Calculations on Ni$_{5}$Si$_{3}$ in Amm2 with r2SCAN meta-GGA yield a bulk elastic modulus of 181 GPa.
With r2SCAN+U, we obtain for CoSnTa$_{2}$O$_{8}$ in C2/c a frequency of the softest optical mode at the Brillouin-zone center of 78 1/cm.
With r2SCAN meta-GGA, we obtain for AgGaSnSiP$_{4}$ in I$\bar{4}$ a formation energy of -0.21 eV/atom.
With the Boltzmann equation for a metal (r2SCAN, scaled by Ziman's formula, with PBEsol's spin-orbit correction), we obtain for Hf4SiB7 in P-6m2 (spin-orbit: if heavy) an electrical resistivity due to phonon scattering at 77 K in the Ziman approximation, using r2SCAN with any correction for spin-orbit interaction of 0.74 μΩ·cm.
Calculations on PrBr2 in I4/mmm with rev-vdW-DF2 yield a formation energy of -1.77 eV/atom.
Calculations on a (011)-oriented Nb$_{2}$Ni surface in Fmmm (no spin) with r2SCAN meta-GGA yield a surface energy of 2.57 J/m2.
With r2SCAN meta-GGA, we obtain for GaF3 in R-3c a G-modulus of 51 GPa and a Young's modulus (Y) of 110 GPa.
Calculations on AlB2-type titanium diboride with DFT (PBEsol) yield a 300 K nanowire resistivity for a square cross section 8 nm on a side of 31.1 μΩ·cm.
Calculations on a (110)-oriented Cu$_{2}$HgGeTeS$_{3}$ surface in Cm with r2SCAN+rVV10 yield a surface energy of 0.52 J/m2.
With HSE06 hybrid DFT, we obtain for Sr$_{2}$CaPbSe$_{4}$ in P4/mmm a computed electronic band gap of 1.70 eV.
Calculations on Zr$_{5}$AlGe$_{2}$N in Cmcm with r2SCAN meta-GGA yield a formation energy of -1.05 eV/atom.
Calculations on BaSr$_{3}$Mn$_{4}$O$_{12}$ in Im$\bar{3}$m with r2SCAN+U yield a maximum local moment m$_{max}$ of 2.53 Bohr magnetons, a volume magnetization μ$_{0M}$ of 0.00 T and an energy of the lowest non-ferromagnetic order relative to the ferromagnetic state of -63 meV per magnetic atom.
With r2SCAN meta-GGA, we obtain for a (20$\bar{2}$1)-oriented VMoN$_{2}$ surface in P$\bar{6}$m2 a surface energy of 2.51 J/m2.
With r2SCAN+U, we obtain for NiPd$_{3}$O$_{6}$ in R3 a V/N of 10.9 Å³/atom.
Calculations on ordered Mg$_{0.25}$Hg$_{0.75}$As$_{4}$ in P$\bar{1}$ with r2SCAN meta-GGA yield a V/N of 25.2 Å³/atom.
Calculations on TiNb4BeZn2 in I4/mcm (spin-orbit: if heavy) with r2SCAN meta-GGA yield a r2SCAN logarithmically averaged phonon energy ħω_log, with the spin-orbit coupling correction if any of 16.3 meV, a clean-limit λ$_{L}$ (r2SCAN, SOC-corrected where applicable) of 88 nm, a r2SCAN superconducting coherence length in the clean limit, including any spin-orbit correction of 47 nm, a r2SCAN Fermi-surface spread of the superconducting gap Δ$_{k}$, including any spin-orbit correction of 43 % and a product λ⟨ω²⟩ of EPC constant and mean square phonon frequency in r2SCAN, with any SOC correction of 282 meV².